Simulation summary

LDA gives a (100)-oriented CoNiRuSi6 surface (space group Imm2) (7.6 Å slab) a work function of 4.96 eV.